Ca1 Ni3 [R-3m, #166], (0001)-oriented surface, terminated by half a layer of Ni over Ca by DFT (r2SCAN) → vacuum work function 2.7 eV
Fe1 Mn3 Ta4 [Pmmm, #47], (011)-oriented surface, terminated by TaFe over TaMn by DFT (r2SCAN) → vacuum work function 4.1 eV